HSE06 ΔSCF gives the mean line of the regular Si atoms inside the amorphous SiO2 in a stack of SiO2 on Si(110) (model 2) (remark: one small model of the interface; the frozen core made Si's shifts 12% too large in test molecules; includes this model's interface dipole) a silicon 2p binding energy minus its average over the interior of the Si layer of 3.99 eV.